First-principles data

m-hafnium oxide, Si on the Hf site adjacent to C on the O site, charge +3, spin 1/2, on the O site with 3 Hf at a mean 2.08 Å, about C1 symmetry, nucleus: Hf with 6 O at 2.02 to 2.23 Å and 1 C at 2.71 Å, 2.71 Å from the atom with the most spin
functional: DD-PBE0 on HSE06 geometries
∫(ρ↑ − ρ↓) dV over the atom's Voronoi cell: 0.065 electrons

Si•(Si₂O) dangling bond near the SiO₂/Si₀.₇₅Ge₀.₂₅(001) interface with the Si₀.₇₅Ge₀.₂₅ held to the Si in-plane lattice, 0.7 Å into the Si0.75Ge0.25 from interface 2, total charge 0, reaction: Si-H + H′2 → Si-H′ + HH′
functional: r2SCAN+rVV10
remark: one path at one site in one model; the products have a lower arrangement; the same calculation in HSE06 missed its lab check
reverse barrier: 1.33 eV
ΔE_rxn: 0.14 eV